| crystal | symmetry | system | functional | remark | migration barrier [eV] |
|---|---|---|---|---|---|
| cubic Au (gold) | Fm-3m | exchange of a solute Ta atom with a neighboring Au vacancy, jump vector (0, 0.5, 0.5) in fractional coordinates, jump length 2.92 Å | DFT (r2SCAN) | not checked against measurements; may depend on the cell's size | 1.36 |